Calculated properties

formula & symmetry & system & functional & remark & result & observed \\
\hline
Ti$_{2}$AgAl$_{3}$ & R$\bar{3}$m & Va$_\text{Al}$[0], 24-atom cell & DFT-PBEsol & - & mean outward displacement of first-shell atoms from the defect site -0.191 Å; largest host-atom relaxation distance 0.248 Å & - \\
GeO & - & sheet & DFT-HSE06 & - & calculated max. energy gap near E$_{F}$ 3.699 eV; calculated electronic gap between occupied and empty levels 3.699 eV & - \\
AuSb$_{2}$S$_{2}$ & P2$_{1}$/m & two-dimensional (2D) nanosheet, 2 layers & HISS & doubtful: the k-mesh, or the interpolation on it, may be too coarse & DOS near E$_{F}$ (about ±0.2 eV) 0.152 states/eV per atom & - \\
SrMg5In2 & Immm & Sn substituting for In, 1 in 6 & DFT-PBEsol & - & ΔE$_{sub}$ -0.42 eV & - \\
GaAl$_{2}$AsSb$_{2}$ & Cm & (010) facet, 8.5 Å film & DFT-PBEsol & - & E$_{surf}$ 0.63 J m-2 & - \\
SrPO3F & P21/c & (001) surface, 6.9 Å film & DFT-HSE06 & - & ionization energy 7.98 eV & - \\
La$_{3}$In$_{2}$Ga$_{2}$ & C2/m & - & r²SCAN+SOC & - & DOS near E$_{F}$ (about ±0.2 eV) 0.725 states/eV per atom & - \\
Ga$_{2}$Al$_{3}$N$_{5}$ & R3m & Va$_\text{N}$[0] (site 1 of 5), 40-atom cell & MVS & doubtful & net spin magnetization integrated over the cell 0.122 μB; maximum spin magnetic moment on a single atom 0.009 μB & - \\
orthorhombic Sb2Se3 & Pnma & Ti substituting for Sb (3-fold site), 1 in 16 & rev-vdW-DF2 & doubtful & calculated max. energy gap near E$_{F}$ 0.580 eV & undoped Sb2Se3 (orthorhombic, Pnma): band gap 1.2 eV \\
MnCo$_{2}$InN & P2/m & - & DFT-HSE06 & not the ground state & maximum spin magnetic moment on a single atom 3.456 μB & - \\
AlTiTaO$_{6}$ & P4$_{2}$nm & (100) facet, 4.6 Å film & DFT-PBEsol & - & E$_{surf}$ 1.06 J m-2 & - \\
MoO2 & - & (111) film, about 8 Å thick, with Se for the outermost O & DFT (LDA) & - & magnetic moment per atom 0.19 Bohr magnetons per atom & - \\
TaNbMo$_{2}$ & P4/mmm & Zr$_\text{Ta}$, 1 in 8 & DFT-PBEsol & - & DOS near E$_{F}$ (about ±0.4 eV) 0.712 states/eV per atom & - \\
Ta$_{3}$W$_{2}$ & I4/mmm & Nb$_\text{W}$, 1 in 10 & DFT-PBEsol & - & ΔE$_{sub}$ 0.26 eV & - \\
CaZrV$_{2}$O$_{8}$ & I$\bar{4}$m2 & (100) facet, 7.0 Å film & DFT-HSE06 & - & E$_{surf}$ 0.40 J m-2 & - \\
Zn$_{2}$Lu$_{2}$AlGaSe$_{2}$Te$_{6}$ & P1 & - & DFT-PBEsol & - & mean atomic volume 31.1 Å³ per atom & - \\
MgPb$_{2}$Se$_{3}$ & P$\bar{3}$m1 & I$_\text{Se}$ (next to 6 Pb), 1 in 12 & DFT (LDA) & doubtful: it includes the strain energy of another functional's geometry & ΔE$_{sub}$ 0.50 eV & - \\
MnTeMoO$_{6}$ & - & S$_\text{O}$ (3-fold site) in a sheet, 1 in 24 & DFT-r2SCAN & not the ground state & net spin magnetization integrated over the cell 20 μB; maximum spin magnetic moment on a single atom 4.375 μB & - \\
Mg$_{14}$NiSn & P$\bar{6}$m2 & Va$_\text{Mg}$[0] (next to 10 Mg and 2 Ni), 32-atom cell, from the pure elements & DFT (LDA) & doubtful: it includes the strain energy of another functional's geometry & formation energy 0.60 eV & - \\
Ti6Co5Cu & Immm & Pt substituting for Co (site 2 of 3), 1 in 10 & MACE-MPA-0 (machine-learned potential) & - & ΔE$_{sub}$ -0.82 eV & - \\
hcp erbium & - & (0001) facet, 8.6 Å film & DFT-PBEsol & doubtful & magnetic moment per atom 2.03 Bohr magnetons per atom & - \\
In2GaP2Sb & I-4m2 & (100) surface, 6.3 Å film & DFT-PBEsol & - & E$_{surf}$ 0.61 J m-2 & - \\
In$_{3}$Ga$_{2}$P$_{5}$ & I$\bar{4}$m2 & - & DFT-r2SCAN & - & formation energy per atom -0.40 eV per atom & - \\
MnIr2Al4 & - & (0001) film, about 13 Å thick (on the ordered crystal's own axes), with Ga for the outermost Al & DFT (LDA) & - & vacuum work function 4.73 eV & - \\
TaAsTe & Immm & (100) facet, 3.6 Å film & vdW-DF-C09 & - & vacuum work function 4.27 eV & - \\
ScInAl$_{4}$N$_{6}$ & Cm & - & DFT-PBEsol & - & formation energy per atom -1.23 eV per atom & - \\
Sc4ZrRh5 & P4/mmm & (110) surface, 9.0 Å film & HSE03 & - & DOS near E$_{F}$ (about ±0.2 eV) 0.500 states/eV per atom & - \\
Ga$_{4}$BP$_{5}$ & R3m & (11$\bar{2}$0) facet, 5.6 Å film & DFT-r2SCAN & - & E$_{surf}$ 0.80 J m-2 & - \\
Sc$_{2}$PdGa$_{3}$ & P6$_{3}$/mmc & (10$\bar{1}$0) facet, 4.6 Å film & DFT-r2SCAN & - & ⟨d$_{NN}$⟩ 2.735 Å; distance between the top and bottom atomic planes of the slab 3.527 Å; shortest nearest-neighbor distance 2.558 Å & - \\
copper indium sulfide & - & slab model of the (010) surface, about 8 Å thick (on the ordered crystal's own axes), with Se for the outermost S & DFT-PBEsol & - & electron affinity χ 4.39 eV & - \\
Al$_{2}$AsSb & Amm2 & (110) facet, 7.7 Å film & N12-SX & - & vacuum work function 4.27 eV & - \\
V$_{3}$Mo$_{2}$Rh & P4/mmm & (110) facet, 8.6 Å film & DFT (LDA) & - & DOS near E$_{F}$ (about ±0.2 eV) 1.166 states/eV per atom & - \\